First-principles data

CCSD(T)//ωB97X-D3(BJ) gives the gas-phase electron-impact dissociative ionization AlBrI2 + e⁻ → Br⁺ + AlI2 + 2e⁻ (remark: not checked against measurements) a thermochemical threshold energy at 0 K of 15.79 eV.
r2SCAN ΔSCF on r2SCAN+rVV10 geometries gives a surface O atom (bonded to H and Hf, and to Al of the adsorbate; donating an H bond to O; 1.3 Å below the adsorbate-free surface's top heavy atom) beside intact adsorbed AlEt3 on a-HfO2 with OH coverage of 6.7 nm⁻² (θ = 0.84 nm⁻²) (remark: its lab check passed, but had no case like this; one small patch, and a learned potential made the glass) a core-level O 1s binding energy (from the vacuum level of the adsorbate-free surface, calibrated to one measured line) of 535.99 eV, a core-level O 1s binding-energy shift (relative to the substrate's own line) of 1.65 eV, an initial-state part of the O 1s shift (relative to the substrate's own line) of 0.64 eV and a final-state (screening) part of the O 1s shift (relative to the substrate's own line) of 1.01 eV.